Calculated properties

bare TiN(100), reaction [C2H3O2]* + MoCp2H2 → H* + [C2H3O2]MoH(C5H5)2* (MoCp2H2 = bis(cyclopentadienyl)dihydridomolybdenum) at a full inhibitor layer of acetic acid (bound by AcOH → C2H3O2* + ½ H2; 5.6 per nm²), less one molecule per cell,, 1.78 nm² cell, gas at 10 Pa / transition-state theory on optB88-vdW//r²SCAN+rVV10 (remark: not checked against measurements; a spectator ligand has slipped on or left its metal; from a constrained structure, not a true saddle; the constraint may raise the top; with estimated vibrations) / common logarithm of the rate coefficient for the reverse process (per second) at 250 °C 3.1
platinum digermanide [Pnnm, orthorhombic], at the r2SCAN equilibrium geometry, lattice constants ordered c < a < b / r²SCAN+SOC / ballistic conductance per unit area across the (001) plane 0.374 ×10¹⁵ S/m² / ballistic conductance per unit area across the (100) plane 0.344 ×10¹⁵ S/m² / ballistic conductance per unit area across the (010) plane 0.440 ×10¹⁵ S/m² / ballistic conductance per unit area across the (110) plane 0.416 ×10¹⁵ S/m² / ballistic conductance per unit area across the (101) plane 0.372 ×10¹⁵ S/m² / ballistic conductance per unit area across the (011) plane 0.391 ×10¹⁵ S/m²
fully strained (unrelaxed in-plane) epitaxial Ni layer on Rh(110) / RPBE (remark: the same calculation in r2SCAN+rVV10 missed its lab check on wetting; two layers have merged into one denser, buckled layer) / differential formation energy per atom of monolayer 3 (reference: unstrained bulk metal) 0.06 eV
clean (010) face of orthorhombic NiSi (Pnma, shortest axis b), C atom (in C2H6ClSi; bonded to 3 H and Si; one of 2 alike) of reacted SiMe2Cl2 (split into C2H6ClSi (on Ni and Si) and Cl (on Si)), areal coverage of 0.89 per square nanometer / PBEsol ΔSCF on r²SCAN+rVV10 geometries (remark: not checked against measurements; the thin slab distorts; the surface is metastable, as it has a lower form; other products may be lower) / core-level C 1s binding-energy shift (relative to C bonded to 3 H and Si in gaseous SiMe2Cl2, after adding the adsorbate-free surface's work function) -1.71 eV
Hf(OEt)4 adsorbed on bare β-Mo2N(001), not dissociated, surface concentration 0.69E14 cm-2 / vdW-DF2 (remark: the same calculation in r2SCAN+rVV10 missed its lab check; counts from the monomer, though the vapour can be largely dimers; the surface is metastable, as it has a lower form) / ΔE$_{ads}$ (negative means binding) -3.01 eV
reaction Ru(C2H5)Cp(CO)* → RuCp(CO)* + C2H5* on Ru(10-15) / RPBE//rev-vdW-DF2 (remark: this method puts whole depositions too far uphill) / reaction energy at infinite separation of the adsorbed species -0.83 eV
the reaction acac* + HCOOH* → Hacac* + HCOO* on Mo(321), Hacac: acetylacetone (enol), acac: acetylacetonate / optB88-vdW//rev-vdW-DF2 (remark: the same calculation in rev-vdW-DF2 missed its lab check; the barrier may be too low, as DFT didn't follow the whole path) / activation barrier with respect to the separately adsorbed reactants 0.97 eV
the reaction SiHBr* → SiBr* + H* on Si-terminated tetragonal WSi2(112) / harmonic transition-state theory on rev-vdW-DF2 (remark: this method missed its lab check on barriers; the surface itself rearranges; the barrier may be too low, as DFT didn't follow the whole path) / log10 of the forward rate constant in s⁻¹ at 200 °C 7.1 / log10 of the forward rate constant in s⁻¹ at 300 °C 8.1 / log10 of the forward rate constant in s⁻¹ at 400 °C 8.9
amorphous In-Ga-Zn oxide (In:Ga:Zn = 1:3:2), Ga atom (neighbours O at 1.83, 1.88, 1.95 and 2.07 Å; nearest metal Ga at 2.99 Å; 1.67 Å from the defect) at an O vacancy (charge +1; the missing O was bonded to 3 Ga; nearest metals Ga at 1.7 Å, Ga at 1.7 Å, Zn at 3.1 Å, Ga at 3.3 Å and Zn at 3.3 Å) / HSE06 on r²SCAN geometries (remark: a learned potential made the glass; this form is never the stable one in HSE06) / local s spin magnetization inside the PAW sphere 0.017 electrons / spin-up minus spin-down p occupancy of the atom's PAW sphere 0.030 electrons / l = 2 spin population in the atom's PAW augmentation sphere 0.014 electrons
zinc-blende InAs [F-43m], Pd on In's site / HSE06 hybrid DFT / minimum Pd–As interatomic distance in charge state 0 2.46 angstrom / palladium displacement from the lattice site in the 0 charge state 0.05 angstrom
amorphous phase of InGaZnO$_{4}$ (270 K/ps quench), O atom (bonded to 1 In, 1 Ga and 1 Zn; 2.85 Å from the defect) at an O vacancy holding one H (charge +1; as H on metal; the missing O was bonded to 2 In and 2 Zn; nearest metals Zn at 1.8 Å, Zn at 1.8 Å, In at 2.6 Å, In at 2.7 Å and Ga at 2.8 Å) / LAK on r²SCAN geometries (remark: such values missed their lab check; a learned potential made the glass; the sign means little, as η is near 1) / ¹⁷O quadrupole coupling C_Q (eQV_zz/h) -5.22 MHz
zinc oxide [P6$_{3}$mc, hexagonal], I$_{1}$ stacking fault on (0001), in-plane biaxial strain of +2% (positive = tensile), periodic array with 48 Å spacing / TASK on r²SCAN geometries (remark: not checked against measurements) / theoretical bandgap narrowing 0.057 eV / VBM shift relative to the perfect crystal 0.033 eV / ΔE$_{c}$ relative to the perfect crystal (positive = higher in energy) -0.024 eV
single Ti adatom on a pseudomorphic monolayer Ti film on Ta(110) / r²SCAN+rVV10 (remark: not checked against measurements; functionals disagree on its spin; the added element's arrangement is assumed) / lowest-barrier direction's hop activation energy 0.154 eV
α-Al2O3 [R-3c], Sn on Al's site, charge 0, spin 1/2, about C3 symmetry, nucleus: Al with 6 O at 1.85 to 2.01 Å, 4.94 Å from the atom with the most spin, mean of 3 alike / HSE06 hybrid DFT (remark: this charge is never the stable one; the isotropic part lacks core polarization) / aluminum-27 A-tensor principal value closest to zero 3.54 MHz / intermediate-magnitude principal value of the ²⁷Al hyperfine tensor 3.59 MHz / principal ²⁷Al hyperfine coupling of largest magnitude 4.26 MHz
La$_{2}$Ni$_{2}$Zn [Immm, orthorhombic], r2SCAN-relaxed structure, a < b < c / PBEsol + Boltzmann transport with a constant mean free path (remark: the same calculation in r2SCAN missed its lab check; a component's sign depends on the scattering that is assumed) / ordinary low-field Hall coefficient R$_{H}$ for B ∥ a at 295 K (negative for electrons) -4.14 ×10⁻¹⁰ m³/C / initial slope dρ_H/dB of the ordinary Hall resistivity for B ∥ b at 295 K (negative if electron-like) 2.91 ×10⁻¹⁰ m³/C / ordinary Hall coefficient R$_{0}$ in the low-field limit (T = 295 K, H ∥ c, negative for electrons) 1.33 ×10⁻¹⁰ m³/C / ordinary ⟨R$_{H}$⟩ (295 K, B → 0, orientation average) 0.034 ×10⁻¹⁰ m³/C
Ni_Pd defect 2.3 Å below the Pd(111) surface / rev-vdW-DF2 (remark: this method missed its lab check on pure metals; magnetic, but relaxed without spin) / E$_{sub}$ (Ni replacing Pd, vs. solid Pd and FM solid Ni) 0.13 eV
HF + SiH(SiH$_{3}$)$_{2}$(OSiH$_{3}$) reaction yielding SiHF(SiH$_{3}$)(OSiH$_{3}$) + SiH$_{4}$ in water, 1 mol dm⁻³ in pure water, undissociated forms, no explicit solvent / PBE0-D3(BJ)/SMD//B3LYP-D4 (remark: checked against only a few measurements; the continuum hydrates HF too weakly) / Gibbs free energy change for the reaction at 25 °C -117.6 kJ mol⁻¹
a shorted capacitor of tetragonal (P4mm) PbZr0.5Ti0.5O3 (001) between Cu(001) electrodes, 17 cation planes thick, ending in (Zr,Ti)O2, ordered alloy, fcc Cu strained to fit the film, abrupt single-domain model / PBEsol on r²SCAN+rVV10 geometries (remark: the same calculation in HSE06 missed its lab check; a band edge may be pinned at the Fermi level) / E$_{C}$ − E$_{F}$ at the interface that the polarisation points away from 1.17 eV / conduction-band offset from the electrode Fermi level (P toward the interface) 0.15 eV / Schottky barrier for holes Φ$_{Bp}$ (P away from the contact) 1.24 eV / hole barrier Φ$_{h}$ at the interface with positive bound polarization charge 2.25 eV
self-trapped-hole peroxide center with net charge +2 in amorphous In-Zn mixed oxide ([In]:[Zn] = 1:1), charge +2, as a peroxide ion, with O bonded to Zn at 1.99 Å, In at 2.46 Å, and O bonded to In at 2.16 Å, In at 2.22 Å / r2SCAN meta-GGA (remark: a learned potential made the glass; the holes would rather be in the valence band) / internuclear separation of the bonded O–O pair 1.497 angstrom / highest local vibrational mode frequency of the defect (harmonic, frozen host) 855 cm-1 / mean atoms-in-molecules (AIM) charge of that oxygen -0.72 e
Ge-substituted Pca2₁ ZrO$_{2}$, 6.25% of cation sites, unstressed, one Zr$_{30}$Ge$_{2}$O$_{64}$ special quasi-random structure, single-domain, long axis labelled 1, positive 3 along the polarization relative to the fluorite parent phase / DFT-LDA (remark: not checked against measurements) / 33 component of the piezoelectric stress tensor e -1.94 C/m2 / 31 component of the piezoelectric stress tensor e -1.70 C/m2 / 32 component of the piezoelectric stress tensor e -1.99 C/m2 / 15 component of the piezoelectric stress tensor e -0.26 C/m2 / 24 component of the piezoelectric stress tensor e 1.04 C/m2
unsupported 8-cation-layer (101) slab cleaved from ferroelectric o-HfO$_{2}$ (Pca21), polar axis [001], H$_{2}$O-covered surfaces (5 H$_{2}$O/36 Å² each) / one-shot HSE06 on r²SCAN+rVV10 orbitals and geometries (remark: this method missed its lab check; it may have no barrier to the lower form; some molecules are loosely bound and turn easily; sensitive to the arrangement of H; only metastable; the k-mesh can miss a band edge) / ionization energy from the bulk VBM at the positive polar surface 6.64 eV / bulk-referenced ionization potential of the negatively polarized surface 9.66 eV
N$_{2}$O on the fully Si–H terminated 4H-SiC(0001) surface, coverage 1.02 per nm², reacted: split into N2 (unbound) and OH (with H from the surface, on Si), 1 N-O bond opened / r²SCAN+rVV10 (remark: not checked against measurements; other products may be lower) / energy of reactive adsorption from the gas phase, negative for exothermic adsorption -4.00 eV
an isolated pair of neutral Ca and Ni atoms, lowest electronic state found, spin-unrestricted / scalar-relativistic r²SCAN / expectation value of the total spin-squared operator S² at r = 1.1 Å 0.00 / expectation value of the total spin-squared operator S² at r = 1.2 Å 0.00 / expectation value of the total spin-squared operator S² at r = 1.3 Å 0.00 / expectation value of the total spin-squared operator S² at r = 1.4 Å 0.00 / expectation value of the total spin-squared operator S² at r = 1.5 Å 0.00 / expectation value of the total spin-squared operator S² at r = 1.6 Å 0.00
CH3CH(CH3)NCH2 adsorbed on Si-terminated CoSi2(111) / detailed balance with unit sticking on rev-vdW-DF2 (remark: this method missed its lab check on binding energies) / log10 of the rate constant for desorption in s⁻¹ at 200 °C 3.4 / log10 of the rate constant for desorption in s⁻¹ at 300 °C 6.0 / log10 of the rate constant for desorption in s⁻¹ at 400 °C 7.8